- amorphous In-Zn-O with In:Zn = 2:1, Zn atom (neighbours O at 1.92, 1.95, 1.97 and 2.13 Å; nearest metal Zn at 2.69 Å; 2.83 Å from the defect) at interstitial H (charge +1; as a hydroxyl; nearest metals In at 2.7 Å, In at 2.8 Å, Zn at 2.8 Å, In at 2.9 Å and In at 3.1 Å): HSE06 ΔSCF on r2SCAN geometries (remark: not checked against measurements; a learned potential made the glass; without the cell's charged background, about 0.2 eV higher per unit of positive charge) core-level Zn 2p binding-energy shift (relative to its element's mean in the defect-free film) 0.45 eV
- molybdenite (MoS2) in P63/mmc, P–C complex (P_S–C_S), 2H polytype, at the measured lattice, charge -1, C3v symmetry, local vibrational mode: the highest of 2, 2-fold degenerate: r2SCAN isotope shift of the harmonic wavenumber (¹³C in place of ¹²C at the defect's C) -25.4 cm-1
- NbSi2 in P6222, W replacing Nb (W_Nb): optB86b-vdW on r2SCAN geometries (remark: not checked against measurements) solution energy (against bulk W and bulk Nb) 0.84 eV
- the gas-phase ligand exchange RhCl(CO)2 + SiF4 → RhF(CO)2 + SiClF3: r2SCAN-D4//ωB97X-D3(BJ) (remark: not checked against measurements) reaction enthalpy at 298 K 113.8 kJ/mol
- [Bi(NO3)(OH)(H2O)5]⁺ in aqueous solution, distorted pentagonal bipyramidal, singlet, ligand bound by 1 O; ligand, in any protonation state: nitrate: B3LYP-D4/C-PCM with no outer waters highest harmonic wavenumber 3822 cm-1
- InN in P63mc, wurtzite structure, in shear on (0001) along [2-1-10], other stresses relaxed: PBEsol true shear stress (at 1.4% shear strain) 0.67 GPa, true shear stress (at 3.5% shear strain) 1.67 GPa, true shear stress (at 7% shear strain) 3.29 GPa, true shear stress (at 10.5% shear strain) 4.80 GPa, true shear stress (at 14% shear strain) 6.11 GPa, true shear stress (at 17.5% shear strain) 7.20 GPa
- α-cristobalite SiO2(101) surface with 4.9 single silanol groups per nm², N atom (in C10H26MoN3O; bonded to H, C and Mo) of the adsorbed product of the step O-Mo(NtBu)2(NMe2)* + H2O → O-Mo(NtBu)(NHtBu)(NMe2)(OH)* (earlier: Mo(NtBu)2(NMe2)2 binds at O-H and loses NMe2 as HNMe2), coverage 0.61 per nm²: r2SCAN on r2SCAN+rVV10 geometries (remark: the product may have lower forms) Bader charge of N (ground state) -1.21 e, Bader charge of N (with the core hole, counting its charge) -1.18 e, adsorbate's gain of Bader electrons with the core hole (which overstates the charge transfer) 0.14
- the aqueous oxidation of the Si-P bond of SiH2(OH)-PH2 (a cluster model of phosphorus-doped silicon) by H2O2 with F⁻, 3 further explicit waters, etchant at 1 mol/L, its parts already together, multistep oxidation: r2SCAN-D4/SMD//B3LYP-D4 (remark: this method missed its lab check) Gibbs energy barrier at 25 °C (largest rise from the reactants or any minimum reached first) 47.9 kJ/mol, log10 of the Eyring rate per bond in s⁻¹ (25 °C, 1 mol/L of preassociated etchant) 4.4